{"compound": "Cr4GaAlC2", "space_group": "P-6m2", "method": "r2SCAN", "DOS near EF (about ±0.2 eV) [states/eV per atom]": 0.691}
{"compound": "TiW intermetallic", "space_group": "No. 65", "system": "+2.4% axial strain in the [001] direction", "method": "PBEsol+SOC", "DOS near EF (about ±0.2 eV) [states/eV per atom]": 1.444, "⟨vF⟩ [10⁵ m/s]": 3.743}
{"compound": "palladium nickel silicide (PdNi3Si4)", "space_group": "No. 6", "system": "+3% biaxial (001) strain at constant perpendicular cell length", "method": "PBE", "DOS near EF (about ±0.2 eV) [states/eV per atom]": 0.283}
{"compound": "gold antimonide (Au5Sb)", "space_group": "No. 155", "system": "(0001)-plane biaxial strain: +1.6%", "method": "WC", "remark": "doubtful", "DOS near EF (about ±0.2 eV) [states/eV per atom]": 0.245}
{"compound": "titanium rhenium sulfide (TiReS4)", "space_group": "No. 187", "system": "fixed WReS4 cell", "method": "PBE+D3(BJ)", "DOS near EF (about ±0.2 eV) [states/eV per atom]": 0.760, "spin polarisation in the vicinity of the Fermi level [%]": 20.39, "maximum local spin moment [μB]": 0.319}
{"compound": "Fe3Co2Ni intermetallic", "space_group": "No. 123", "method": "r2SCAN", "DOS near EF (about ±0.2 eV) [states/eV per atom]": 0.827, "spin polarisation in the vicinity of the Fermi level [%]": -66.43, "maximum local spin moment [μB]": 3.054}
{"compound": "ordered W0.5Mo0.5", "space_group": "No. 65", "system": "+1% axial strain in the [001] direction", "method": "LDA", "DOS near EF (about ±0.2 eV) [states/eV per atom]": 0.538, "⟨vF⟩ [10⁵ m/s]": 8.049}
{"compound": "hafnium vanadium selenide (HfVSe4)", "system": "sheet, isotropic in-plane strain of +4%", "method": "MS2", "DOS near EF (about ±0.2 eV) [states/eV per atom]": 0.272, "spin polarisation in the vicinity of the Fermi level [%]": 66.25, "maximum local spin moment [μB]": 1.343}
{"compound": "hafnium tin telluride (HfSnTe4)", "space_group": "No. 10", "method": "LDA", "DOS near EF (about ±0.2 eV) [states/eV per atom]": 0.466}
{"compound": "Cu5In4Sn intermetallic", "space_group": "No. 8", "method": "r2SCAN", "DOS near EF (about ±0.2 eV) [states/eV per atom]": 0.276}
{"compound": "Pb2HfRuO6", "space_group": "I4/m", "system": "+2.4% biaxial strain in the (110) plane", "method": "r2SCAN", "DOS near EF (about ±0.2 eV) [states/eV per atom]": 0.248, "spin polarisation in the vicinity of the Fermi level [%]": -100, "maximum local spin moment [μB]": 1.437}
{"compound": "C15 ZrMo2", "space_group": "Fd-3m", "system": "+1.6% biaxial strain in the (001) plane, other dimensions held", "method": "vdW-DF-cx", "DOS near EF (about ±0.2 eV) [states/eV per atom]": 0.567, "E_strained − E_unstrained [meV atom⁻¹]": 12.11, "average in-plane stress (tensile positive) [GPa]": 6.602}